G0W0@r²SCAN run on monoclinic CaO2 in C2/c, gap: G0W0 finished: calculated lowest direct QP bandgap (G0W0, before subtracting the exciton binding energy) = 6.60 eV
G0W0@r²SCAN run on monoclinic Ca2OBr2 in P2_1/c, gap: G0W0 finished: calculated lowest direct QP bandgap (G0W0, before subtracting the exciton binding energy) = 6.36 eV
G0W0@r²SCAN run on monoclinic SiO(SeO3) in P2_1/c finished: calculated lowest direct QP bandgap (G0W0, before subtracting the exciton binding energy) = 7.48 eV
G0W0@r²SCAN run on rhombohedral AsPO4 in R3, gap: G0W0 finished: calculated lowest direct QP bandgap (G0W0, before subtracting the exciton binding energy) = 7.12 eV
G0W0@r²SCAN run on hexagonal SrO in P6_3/mmc, gap: G0W0 finished: calculated lowest direct QP bandgap (G0W0, before subtracting the exciton binding energy) = 5.79 eV
G0W0@r²SCAN run on triclinic Ag(C3H4N2)2(BF4) in P-1 finished: calculated lowest direct QP bandgap (G0W0, before subtracting the exciton binding energy) = 6.56 eV
G0W0@r²SCAN run on BaNbO2N in P4mm, gap: G0W0 finished: calculated lowest direct QP bandgap (G0W0, before subtracting the exciton binding energy) = 3.59 eV
G0W0@r²SCAN run on orthorhombic Na2SeO4 in Fddd, gap: G0W0 finished: calculated lowest direct QP bandgap (G0W0, before subtracting the exciton binding energy) = 7.57 eV